Computed values

GaTi4N3 [P63/mmc] | r²SCAN | K$_{0}$ 217 GPa
KInTe$_{2}$ [I4/mcm] | r²SCAN+rVV10 | K$_{0}$ 22 GPa
Nb$_{10}$C$_{7}$ [C2/m] | r²SCAN | K$_{0}$ 236 GPa
Li$_{2}$GeIrO$_{6}$ [Pnn2] | r²SCAN | K$_{0}$ 129 GPa
Fe$_{3}$Pt$_{4}$Cu [P4/mmm] | r²SCAN | K$_{0}$ 218 GPa
ordered Ta$_{0.5}$Nb$_{0.5}$C [P6$_{3}$/mmc] | r²SCAN | K$_{0}$ 324 GPa
Zn$_{4}$P$_{2}$S [P4$_{2}$/nmc] | r²SCAN+rVV10 | K$_{0}$ 78 GPa
La8Ir5Cu [I-4] | r²SCAN | K$_{0}$ 65 GPa
FeCoSi [Pnma] | r²SCAN | K$_{0}$ 191 GPa
Ba$_{6}$Hf$_{3}$TaMoReO$_{18}$ [Pm] | r²SCAN | K$_{0}$ 172 GPa
NaLiS [P-62m] | r²SCAN+rVV10 | K$_{0}$ 41 GPa
Ti$_{4}$Cr$_{2}$InSn [P-4m2] | r²SCAN | K$_{0}$ 103 GPa
Cu$_{4}$Ti$_{3}$O$_{8}$ [R-3m] | r²SCAN | K$_{0}$ 145 GPa
Cu4Fe2O5 [Pc] | r²SCAN+U | K$_{0}$ 84 GPa
Re(NH$_{3}$)$_{2}$O(OH)$_{2}$·2H$_{2}$O [C2/m] | r²SCAN+rVV10 | K$_{0}$ 42 GPa
rhombohedral AgBiSe$_{2}$ [R-3m] | r²SCAN+rVV10 | K$_{0}$ 66 GPa
Z-phase CrTaN | r²SCAN | K$_{0}$ 267 GPa
Hf3O4H4 [Pmmn] | r²SCAN | K$_{0}$ 165 GPa
KGa3Te8Cl12 [R32] | r²SCAN+rVV10 | K$_{0}$ 13 GPa
ThTe2I2 [P-1] | r²SCAN+rVV10 | K$_{0}$ 16 GPa
hexagonal LiZnSb [P63mc] | r²SCAN+rVV10 | K$_{0}$ 53 GPa
Ba$_{2}$NbMoO$_{6}$ [Pm-3m] | r²SCAN | K$_{0}$ 174 GPa
CaSmNiFeO$_{6}$ [P-1] | r²SCAN+U | K$_{0}$ 172 GPa
Co$_{6}$Ni$_{5}$Zn [P4/mmm] | GGA-PBEsol | K$_{0}$ 225 GPa